Computed values

formula; space group; method; formation energy [eV per atom]; measured
LiI3; P-62m; r²SCAN+D4; -0.6; -
RbZr3C2O2; P3m1; DFT (r2SCAN); -1.9; -
CaZr2I4Cl2; P-3m1; r²SCAN+rVV10; -1.6; -
Li12(PO2S2)(PO4)3; Cm; r²SCAN+rVV10; -2.4; -
LiBH4; Ama2; DFT (r2SCAN); -0.4; LiBH4 (Pnma): formation enthalpy -44.6 kcal/mol (single crystal, 298 K)
KB4N4; P-6m2; DFT (r2SCAN); -1.2; -
Cs2Nb3Sn5I; R-3m; DFT (r2SCAN); -0.4; -
Zr2CHF; P3m1; r²SCAN+rVV10; -1.6; -